## ScLaO₃ (P6₃/mmc)
r²SCAN results
Pugh ratio (K/G): 2.34
v_l: 6.74 km/s
transverse acoustic velocity: 3.51 km/s
Debye-averaged speed of sound: 3.93 km/s
Debye temp.: 474 K
amorphous limit of the lattice thermal conductivity: 1.3 W m⁻¹ K⁻¹

## Ru₄Ti₃Ge (Pmmm)
r²SCAN results
C_abs/V of a small sphere in water (400–700 nm): 6.2 μm²/μm³
C_abs/V of a small sphere in water (700–1350 nm): 1.8 μm²/μm³